Computed values

tetragonal CsO2 in I4/mmm; rVV10; spin contribution to the O magnetic moment 0.32 μ_B
tetragonal KO2 in I4/mmm, #139; revPBE; spin contribution to the O magnetic moment 0.32 μ_B